bare Mo(110), surface Mo atom (bonded to H and 10 Mo; level with the adsorbate-free surface's top heavy atom; one of 6 alike) beside the adsorbed product of the step SiH2* → SiH* + H* (earlier: SiH4 dissociates at its bond to H, then the fragment gives H to the face), coverage 0.89 per nm² / r2SCAN+rVV10 (remark: the product may have lower forms) / Mo-H bond distance 2.02 angstrom / Mo-Mo bond length (min) 2.66 angstrom / maximum Mo–Mo bond length 3.15 angstrom